DFT results

HSE06 hybrid DFT predicts that a Fe atom occupying a Co lattice site (8-fold site) in Co5 Si3 (P6$_3$/mcm) (on 1 of 20 sublattice sites) (remark: doubtful: the cells may be in different spin or electronic states, so their differences needn't come from the stated change) has a near-Fermi-level density of states (DOS, window half-width ≈ 0.4 eV) of 0.129 states/eV per atom, a near-E$_F$ spin polarization of 35.31 %, a net spin magnetisation per cell of 21 Bohr magnetons and a maximum site-projected spin moment of 2.041 Bohr magnetons.
optB86b-vdW predicts that a neutral Pt interstitial in ScPt5Si (P4/mmm) (28-atom cell, from the pure elements) (remark: doubtful: it includes the strain energy of another functional's geometry) has an E$_{form}$ of 3.05 eV.